Simulation summary

## Au₂GaBSe₄ (space group Ama2), on the lattice of Ag2GaBSe4
PBEsol results
average nearest-neighbour interatomic distance: 2.240 angstrom
average of the 4 shortest interatomic distances from the Au site: 2.576 angstrom